DFT results

When MoTeCl2O2F4 (Cm) is calculated with r²SCAN+rVV10, the theoretical E_g^dir is 3.73 eV.